Simulation summary

Crystal & Case & Method & Remark & log10(k$_{forward}$ [s⁻¹]), ZPE included, at 125 °C & log10(k$_{forward}$ [s⁻¹]), ZPE included, at 400 °C \\
\hline
a Ga dangling bond (backed by two As and one O) near the interface of Al2O3 on cation-terminated In0.5Ga0.5As(001) & 0.5 Å into the In0.5Ga0.5As from interface 2, the lower cation-terminated (001) face of In0.5Ga0.5As against Al2O3, total charge 0, reaction: Ga• + H2S → Ga-SH + H & r²SCAN + transition-state theory with a kT/h prefactor & one path at one site in one model; the released atom ends up bonded, not free; not checked against measurements & 3.4 & 7.5 \\
a Ge dangling bond (backed by three Ge) near the interface of GeO2 on Ge(001) & 0.9 Å into the Ge from interface 1, total charge 0, reaction: among the atoms of Ge• + NH3, a step that breaks Ge-Ge and N-H and forms Ge-H and Ge-N & HISS + transition-state theory with a kT/h prefactor & one path at one site in one model; a more direct path may be much lower; an end point may not be fully relaxed; may include a change elsewhere in the stack; more than one step, with one saddle converged; not checked against measurements & -13.1 & -2.3 \\